Simulation summary

- thallium bismuth selenide TlBiSe2 (space group R-3m): perturbation theory (r2SCAN) electronic permittivity, as AMSET was given it 16.6
- rubidium arsenide Rb2As3 (space group Fmmm): perturbation theory (r2SCAN) electronic permittivity, as AMSET was given it 5.2
- NaCl-type SrSe: perturbation theory (r2SCAN) electronic permittivity, as AMSET was given it 4.7
- CuPt-ordered GaAlAs2 (space group R3m): perturbation theory (r2SCAN) electronic permittivity, as AMSET was given it 9.8
- AgZn2GaSe2S2 (space group Cm): perturbation theory (r2SCAN) electronic permittivity, as AMSET was given it 6.6
- chalcopyrite ZnSiAs2 (space group I-42d): perturbation theory (r2SCAN) electronic permittivity, as AMSET was given it 11.0
- SrSCl (space group Immm): perturbation theory (r2SCAN+U) electronic permittivity, as AMSET was given it 3.3
- MgZn2Te3 (space group Cc): perturbation theory (r2SCAN) electronic permittivity, as AMSET was given it 6.7
- tantalum palladium selenide Ta2Pd3Se8 (space group Pbam): perturbation theory (r2SCAN) electronic permittivity, as AMSET was given it 11.9
- CuBe2GaSe4 (space group I-42m): perturbation theory (r2SCAN) electronic permittivity, as AMSET was given it 7.0
- As2Se3 (space group Pnma): perturbation theory (r2SCAN) electronic permittivity, as AMSET was given it 14.3
- zirconium tin telluride ZrSnTe4 (space group Cmc2_1): perturbation theory (r2SCAN) electronic permittivity, as AMSET was given it 11.5
- SrZnOSe (space group P6_3mc), temperature: 600, bands: hse06, carriers: holes, doping: 19: perturbation theory (r2SCAN) electronic permittivity, as AMSET was given it 4.8
- Bi2TeS2 (space group R-3m), temperature: 600, bands: hse06, carriers: electrons, doping: 19: perturbation theory (r2SCAN) electronic permittivity, as AMSET was given it 15.5
- gallium aluminum nitride Ga2AlN3 (space group Imm2): perturbation theory (r2SCAN) electronic permittivity, as AMSET was given it 5.0
- sodium silver iodide Na5AgI4 (space group I4/mmm): perturbation theory (r2SCAN) electronic permittivity, as AMSET was given it 4.1
- strontium gallium selenide SrGa4Se7 (space group Pc), temperature: 900, bands: hse06, carriers: holes, doping: 19: perturbation theory (r2SCAN) electronic permittivity, as AMSET was given it 6.2
- MgBeGe2As4 (space group I-4), temperature: 900, bands: hse06, carriers: electrons, doping: 19: perturbation theory (r2SCAN) electronic permittivity, as AMSET was given it 11.1
- Zn2PI (space group I-42d): perturbation theory (r2SCAN) electronic permittivity, as AMSET was given it 6.5
- silver copper aluminum sulfide AgCuAl2S4 (space group I-4), temperature: 600, bands: hse06, carriers: holes, doping: 19: perturbation theory (r2SCAN) electronic permittivity, as AMSET was given it 5.7